First-principles data

bixbyite In₂O₃ (space group Ia3̄), Oᵢ-Oᵢ associate, charge state +1, total spin 1/2, approximate point group C1 | DD-PBE0 on HSE06 geometries | spin population summed over all In atoms 0.00 electrons | spin population summed over all O atoms 1.00 electrons